WC predicts that alpha-NbPd₃ (sheared by +5.4% between the [110] and [001] axes) has a density of states within about 0.2 eV of the Fermi level of 0.475 states/eV per atom, a mean Fermi velocity of 4.562 10⁵ m/s, an energy relative to the unstrained cell of 16.88 meV/atom and a shear stress of 6.703 GPa.